r²SCAN+rVV10 run on K11Zn8InF28 (C2/m) finished: E_f = -2.8 eV/atom
r²SCAN+rVV10 run on LaTeBr (Pnma, orthorhombic) finished: E_f = -2.0 eV/atom
r²SCAN run on La3BiSe3 (P213, cubic) finished: E_f = -2.0 eV/atom
r²SCAN+rVV10 run on GeOsS (Pmn21, orthorhombic) finished: E_f = -0.3 eV/atom
r²SCAN+rVV10 run on Pt7Te (I4/mmm) finished: E_f = 0.1 eV/atom
r²SCAN+D4 run on Ga2GeSe4 (P-3m1, trigonal) finished: E_f = -0.5 eV/atom
r²SCAN run on Ta4Co5Sb5 (I-4, tetragonal) finished: E_f = -0.3 eV/atom
PBEsol run on ZrSiO (P4/nmm, tetragonal) finished: E_f = -1.9 eV/atom
r²SCAN run on BaLuAuSe3 (Cmcm, orthorhombic) finished: E_f = -1.7 eV/atom
r²SCAN run on Ta5CN4 (P-6m2) finished: E_f = -1.1 eV/atom
r²SCAN run on SrRuO3(O2) (P-1, triclinic) finished: E_f = -1.5 eV/atom
r²SCAN+rVV10 run on Rb2Ba3RhTa3O13 (Cmcm, orthorhombic) finished: E_f = -2.9 eV/atom
r²SCAN run on Cd2GeS4 (I-4) finished: E_f = -0.6 eV/atom
r²SCAN+U run on Sm2NiMnO6 (P21/c) finished: E_f = -2.8 eV/atom
r²SCAN run on ZnBeSe2 (Pmc21, orthorhombic) finished: E_f = -0.9 eV/atom
r²SCAN run on LaCoGe2 (Cmcm, orthorhombic) finished: E_f = -0.7 eV/atom
r²SCAN+rVV10 run on PbSn3Te4 (Pm-3m, cubic) finished: E_f = -0.3 eV/atom
r²SCAN+rVV10 run on Cs12Zn5GeSe12 (P1, triclinic) finished: E_f = -1.2 eV/atom
r²SCAN run on Mg2Ni3Pt (P63/mmc, hexagonal) finished: E_f = -0.4 eV/atom
PBE0 run on Ni6V2O9 (P-31m) finished: E_f = -1.8 eV/atom
r²SCAN run on CoNi2Pd (P4/mmm, tetragonal) finished: E_f = 0.1 eV/atom
r²SCAN run on AlP (aluminum phosphide) (P2/m, monoclinic) finished: E_f = -0.7 eV/atom; vs lab value: AlP (F-43m): formation enthalpy = -39.8 kcal/mol (298 K)
r²SCAN run on Ca9Ru2O9 (I4/mmm, tetragonal) finished: E_f = -2.7 eV/atom
r²SCAN run on W8TcSi (P4mm, tetragonal) finished: E_f = 0.0 eV/atom